| Compound | System | Functional | Remark | Result |
|---|---|---|---|---|
| SrF2(111) | reaction Sr(acac)* + F* + Sn(acac)2(g) → Sr(acac)2* + SnF(acac)(g) at a top Sr atom (originally bonded to 7 F), 1.29 nm² cell | rev-vdW-DF2//r2SCAN+rVV10 | not checked against measurements; crowded by its periodic images | ligand-uptake reaction energy 0.12 eV |
| gas-phase reaction WF6(AsH3) → WF6 + AsH3 | - | PBE0-D3(BJ) | this method missed its lab check; a ligand is only loosely held | bond dissociation enthalpy (BDE) at 298 K 1.1 kJ mol⁻¹; reaction entropy at 298 K and 1 bar 67 J/(mol K) |
| isolated system of one neutral boron atom and one neutral manganese atom | lowest electronic state found, head-on collision, by centre-of-mass energy | scalar-relativistic LDA | not checked against measurements | distance of closest approach at 1 eV 1.237 Å; distance of closest approach at 3 eV 1.174 Å; distance of closest approach at 10 eV 1.045 Å; distance of closest approach at 30 eV 0.880 Å; distance of closest approach at 100 eV 0.677 Å; distance of closest approach at 300 eV 0.4944 Å |
| gas-phase reaction MoO2Br2 + Si(OOH)(OSiH3)3 → MoO2(OOSi(OSiH3)3)Br + HBr | second reactant: a molecular model of a hydroperoxide; surface modeled: silica | r2SCAN-D4//ωB97X-D3(BJ) | not checked against measurements; another of the model's groups binds in the highest saddle, which may lie too low | Δ‡H at 298 K (singlet PES, referenced to separated reactants) 16.9 kJ mol⁻¹ |
| heavily N-doped 4H-SiC (P6_3mc) with 2.08% substitution on the Si sublattice (1.0×10²¹ cm⁻³) | periodic array of neutral dopants, site beside 4 C (hexagonal), at the undoped r2SCAN lattice, site symmetry 3m, no spin-orbit coupling | TASK on r2SCAN geometries | not checked against measurements; another form is close in energy, and other methods may prefer it | calculated mean energy of the majority-spin N p level in the gap (above the valence band edge) 1.10 eV; calculated bottom of the majority-spin N p level in the gap (above the valence band edge) 1.09 eV; calculated top of the majority-spin N p level in the gap (above the valence band edge) 1.11 eV; filling fraction of the majority-spin N p impurity level within the gap 100 %; share on N of the majority-spin N p level in the gap 34 % |
| m-WO$_{3}$(001), clean surface | ligand transfer O* + SF4 → O-SF3* + F*, which hands F to a top W atom (originally bonded to 5 O), 1.08 nm² cell | transition-state theory on RPBE//r2SCAN+rVV10 | not checked against measurements; a higher saddle may lie on the way; a lower path may exist | log10 of the rate per empty site in s⁻¹ for gas-phase reactant at 1 Torr crossing the barrier at 150 °C -18.5; log10 of the rate per empty site in s⁻¹ for gas-phase reactant at 1 Torr crossing the barrier at 250 °C -14.9; log10 of the rate per empty site in s⁻¹ for gas-phase reactant at 1 Torr crossing the barrier at 350 °C -12.5 |
| isolated system of one neutral iron atom and one neutral xenon atom | lowest electronic state found, relative to the separate atoms | scalar-relativistic CCSD(T) | not checked against measurements; less sure, as one determinant describes the pair poorly | interaction energy at a separation of 1.2 Å 72.29 eV; interaction energy at a separation of 2.4 Å 1.368 eV |
| dissociative electron attachment to gas-phase GeFCl$_{2}$ yielding Cl⁻ and GeFCl | - | B2GP-PLYP-D3(BJ)//ωB97X-D3(BJ) | not checked against measurements | thermodynamic energy threshold E$_{thr}$ at 0 K -1.73 eV |
| the reactant complex of the gas-phase protolysis AlCl3 + HCOOH → Al(HCOO)Cl2 + HCl | singlet | PBE0-D3(BJ)//ωB97X-D3(BJ) | not checked against measurements | relative enthalpy at 298 K (vs. separated reactants) -137.3 kJ mol⁻¹ |
| a-In–Ga–Zn–O with cation ratio In:Ga:Zn = 3:1:2 | O atom (of a hydroxyl; neighbours In at 2.20 Å (which has 6 O), In at 2.20 Å (4 O), In at 2.25 Å (6 O); H at 0.999 Å; 1.0 Å from the defect) at an O vacancy holding two H (charge +2; as one H on metal and a hydroxyl; the missing O was bonded to 2 In, 1 Ga and 1 Zn; nearest metals In at 2.0 Å, In at 2.2 Å, Ga at 2.2 Å, Zn at 2.9 Å and Ga at 3.4 Å) | r2SCAN ΔSCF | a learned potential made the glass; without the cell's charged background, about 0.2 eV higher per unit of positive charge | O 1s XPS binding energy shift vs. the mean over O atoms in the defect-free film 1.23 eV |
| the gas-phase ion-pair formation e⁻ + CCl2Br → CCl2⁺ + Br⁻ + e⁻ | - | ωB97M-V//ωB97X-D3(BJ) | not checked against measurements | thermodynamic energy threshold E$_{thr}$ at 0 K 8.05 eV |
| dissociative ionization of gaseous CoCl(CO)$_{2}$ by electron impact to give CoCl(CO) + CO⁺ + 2 e⁻ | - | B2GP-PLYP-D3(BJ)//ωB97X-D3(BJ) | not checked against measurements | thermodynamic energy threshold E$_{thr}$ at 0 K 14.92 eV |